First-principles data

amorphous SiO2 with 4.1×10¹⁴ OH/cm², reaction C11H19O2* + H2 → Hthd + H* at a full inhibitor layer of 2,2,6,6-tetramethyl-3,5-heptanedione (enol) (bound by Hthd + OH* → C11H19O2* + H2O; 1.4 per nm²), 1.45 nm² supercell, gas pressure 10 Pa
functional: transition-state theory on optB88-vdW//r²SCAN+rVV10
remark: r2SCAN+rVV10 missed its lab check on layers' densities and losses; one patch of a glass that a learned potential made; the loss may only thin the layer; the reference surface relaxed to a lower form; the slab has a lower form
log10 of the site-normalised net rate (s⁻¹) at 150 °C, parallel reactions not considered: -20.7
log10 of the site-normalised net rate (s⁻¹) at 250 °C, parallel reactions not considered: -16.3
log10 of the site-normalised net rate (s⁻¹) at 350 °C, parallel reactions not considered: -13.3
log10 of the site-normalised net rate (s⁻¹) at 450 °C, parallel reactions not considered: -11.2